Calculated properties

compound; space group; method; result
LaMn₂O₁₂Sr₃Ti₂; R3̄m, rhombohedral; r2SCAN+U; "electron effective mass in the ab plane 2.0 m0; electron mass parallel to the c-axis 2.0 m0"
Ca₂O₆TiV; P2₁/m, monoclinic; r2SCAN+U; "electron mass 14° off the c-axis 0.73 m0; electron effective mass at 14° from the normal to the bc plane 0.98 m0; electron effective mass along b 3.0 m0"
Br₃PbRb; Pnma, orthorhombic; r2SCAN+rVV10; "electron effective mass along b 0.28 m0; effective electron mass in the a direction 0.93 m0; electron mass parallel to the c-axis 11 m0"
MnPS₃; C2/m, monoclinic; r2SCAN+rVV10; "electron m* at 2° relative to the a axis 0.81 m0; electron effective mass along b 0.86 m0; m_e* at 2° from the ab-plane normal 7.9 m0"
HgNiPaSe3; P-1; r2SCAN+rVV10; "effective mass of electrons at an angle of 13° to the crystallographic b axis 1.6 m0; electron effective mass at 13° from the normal to the bc plane 3.2 m0"
Ca6CrN5; P63/mcm; r²SCAN; "electron effective mass in the ab plane 41 m0; electron mass parallel to the c-axis 1.6 m0"
MoO2IBr; Cc; r2SCAN+rVV10; "electron mass parallel to the c-axis 0.29 m0; electron effective mass perpendicular to the bc plane 1.8 m0; electron effective mass along b 6.4 m0"
Ca₅O₁₄Te₃; Cmce, orthorhombic; r²SCAN; "electron mass parallel to the c-axis 0.51 m0; effective electron mass in the a direction 0.52 m0; electron effective mass along b 0.58 m0"
K₂O₄Tc; C2/m, monoclinic; r²SCAN; "m_e* at 11° from the ab-plane normal 23 m0; electron effective mass along b 27 m0; electron m* at 11° relative to the a axis 34 m0"
C₄H₄Cl₄O₃; P2₁/c, monoclinic; r2SCAN+rVV10; m_e* at 11° from the ab-plane normal 49 m0
O₆TeW; R3̄, rhombohedral; r²SCAN; "electron effective mass in the ab plane 0.64 m0; electron mass parallel to the c-axis 0.62 m0"
AgCrTe₂; R3m, rhombohedral; r2SCAN+rVV10; "electron effective mass in the ab plane 0.89 m0; electron mass parallel to the c-axis 3.9 m0"